Computed values

We ran r2SCAN+U+rVV10 on MnInGaS4 [P3m1] and found that its density is 4.02 g/cm3, its energy relative to the most stable decomposition products is 105 meV per atom and its density of states at the Fermi level is 0.05 per eV per atom.
When MgScGaO4 [P2/m] is calculated with r2SCAN, the density is 4.29 g/cm3, the energy relative to the most stable decomposition products is 27 meV per atom and the cohesive energy is 5.82 eV per atom.
We ran r2SCAN on CuAl2VN4 [Pmn2_1] and found that its density is 4.34 g/cm3, its energy relative to the most stable decomposition products is 140 meV per atom and its cohesive energy is 5.38 eV per atom.
When B2O2S [P6_3/mcm] is calculated with r2SCAN, the density is 1.75 g/cm3, the energy relative to the most stable decomposition products is 55 meV per atom and the cohesive energy is 5.98 eV per atom.
We ran r2SCAN+rVV10 on ScInSe3 [R3m] and found that its density is 5.27 g/cm3, its energy relative to the most stable decomposition products is 53 meV per atom and its cohesive energy is 4.25 eV per atom.
When LuGaAs2 [P3m1] is calculated with r2SCAN+rVV10, the density is 6.98 g/cm3, the energy relative to the most stable decomposition products is 284 meV per atom and the cohesive energy is 4.22 eV per atom.
When MgZnO2 [Fd-3m] is calculated with r2SCAN, the density is 5.31 g/cm3, the energy relative to the most stable decomposition products is 50 meV per atom and the cohesive energy is 4.47 eV per atom.
We ran r2SCAN on Ir2Au4Be3 [I4/mmm] and found that its density is 16.42 g/cm3, its energy relative to the most stable decomposition products is 4 meV per atom, its cohesive energy is 4.71 eV per atom and its density of states at the Fermi level is 0.23 per eV per atom.
We ran r2SCAN+rVV10 on Cs3KAu4 [P4/mmm] and found that its density is 7.34 g/cm3 and its cohesive energy is 2.61 eV per atom.
When TaVC [P3m1] is calculated with r2SCAN, the density is 10.92 g/cm3, the energy relative to the most stable decomposition products is 58 meV per atom, the cohesive energy is 7.32 eV per atom and the density of states at the Fermi level is 0.30 per eV per atom.
We ran r2SCAN on V3Re3OsGe [R-3m] and found that its density is 14.68 g/cm3, its cohesive energy is 6.33 eV per atom and its density of states at the Fermi level is 0.387 per eV per atom.
We ran r2SCAN on ThMgAl44Si14 [P4] and found that its density is 3.20 g/cm3, its energy relative to the most stable decomposition products is 174 meV per atom, its cohesive energy is 3.71 eV per atom and its density of states at the Fermi level is 0.37 per eV per atom.